First-principles data

Task: estimate the r²SCAN result for monoclinic Au8Cu2Sc in C2/m.
Answer: colour CIELAB (L*) 81, colour CIELAB (a*) 3, colour CIELAB (b*) 3 and colour CIELAB (C*) 4

Q: What does r²SCAN+rVV10 give for C4H8BF4N5 in P-1?
A: The electron density of states mass is 9.4 m_e, the effective density of conduction states at 300 K is 7.2e+20 per cm³, the distance to the next conduction band is 0.20 eV, the hole mass is 4.6 m_e, the hole density of states mass is 9.4 m_e and the effective density of valence states at 300 K is 7.2e+20 per cm³.

Q: What does r²SCAN give for Sc3PSe2 in C2/m?
A: The elastic constant (C44) is 70.0 GPa, the elastic constant (C55) is 69.9 GPa, the elastic constant (C66) is 58.8 GPa, the elastic constant (C15) is -17.1 GPa, the elastic constant (C25) is 18.3 GPa and the elastic constant (C35) is 0.7 GPa.

Task: estimate the r²SCAN+U result for monoclinic Pt2CoNa2O6 in C2/m.
Answer: volume 12.0 Å³ per atom

Q: What does r²SCAN give for Sr2Ag3 in Cmcm?
A: The formation energy is -0.27 eV per atom.

Task: estimate the r²SCAN result for Ca6AuIn2 in P42/mnm.
Answer: field gradient Vzz (In) -7.02 ×10²¹ V/m², field gradient's asymmetry (In) 0.26, quadrupole coupling size (In) 131 MHz and highest NQR line (In) 21.7 MHz

Task: estimate the r²SCAN result for orthorhombic aluminium titanate (Al2TiO5) in Cmc21.
Answer: shear modulus 102 GPa, Young's modulus 264 GPa, Poisson ratio 0.29, density 3.70 g/cm³, hydrostatic bulk modulus 209 GPa and universal anisotropy index 0.31
Measurements on Al2TiO5 (Cmcm) find a Young's modulus of 18 GPa (300 to 1260 K, mean over range, likely microcracked ceramic) and a Poisson's ratio of 0.2. Measurements on Al2TiO5 (orthorhombic, Cmcm) find a density of 3.67 g/cm³ (298 K).

Task: estimate the r²SCAN result for orthorhombic IrLa5Ge2N in Cmc21.
Answer: resistivity times mean free path along worst axis 86.4 ×10⁻¹⁶ Ω m² and spin polarisation of current 10 %